At the r2SCAN+U level, Ag3Fe2O5 (P-1) shows a volume per atom of 12.8 Å³ per atom.

At the r2SCAN meta-GGA level, trigonal ordered Ge0.5Si1.5MoN4 (P3m1) shows a volume per atom of 10.7 Å³ per atom.

At the r2SCAN+rVV10 level, rhombohedral Cu2La4O4Se3 (R-3m) shows a D_calc of 6.51 g/cm³, an energy relative to the most stable decomposition products of 42 meV atom⁻¹ and an E_coh of 6.10 eV/atom.

According to HSE06+D3, rhombohedral NbNa4S2F3 (R3m) has a calculated smallest direct band-gap energy E_g,dir of 2.25 eV, a D_calc of 3.64 g/cm³ and an energy relative to the most stable decomposition products of 24 meV atom⁻¹.

According to r2SCAN+U, FeS2O6F2 (P-1) (remark: the magnetic order is undecided) has a largest local moment of 3.51 μB, a saturation magnetization of 0.00 T and an energetic preference for ferromagnetism over the lowest-lying alternative ordering of 0.0 meV per magnetic atom.

According to r2SCAN meta-GGA, K5Cu7P4 (P-3m1) has a formation enthalpy of -0.34 eV/atom.

According to r2SCAN meta-GGA, orthorhombic potassium palladium fluoride (KPd4F4) (Cmmm) has a D_calc of 6.66 g/cm³, an energy relative to the most stable decomposition products of 281 meV atom⁻¹, an E_coh of 3.44 eV/atom and a DOS at the Fermi level of 0.82 per eV per atom.

At the the Bethe-Salpeter equation (on r2SCAN's bands, from HSE06's gap) level, triclinic Pb3PF11 (P1) (gap: HSE06) shows a first bright exciton energy (based on the HSE06 gap) of 5.11 eV.

According to r2SCAN+U, Cs4Fe3F10 (Cmce) has a net spin moment of 0.00 μB per atom.

At the DFT (PBE) level, cubic magnesium platinum boride (MgPtB) (P213) (NSP calculation) shows a formation enthalpy of -0.33 eV/atom.

According to r2SCAN meta-GGA, monoclinic magnesium nickel manganese oxide (Mg2NiMn3O8) (C2/m) has a volume per atom of 10.4 Å³ per atom.

At the r2SCAN+U level, cubic rubidium manganese vanadium fluoride (Rb2MnVF6) (Fm-3m) shows a D_calc of 4.34 g/cm³ and an energy relative to the most stable decomposition products of 2 meV atom⁻¹.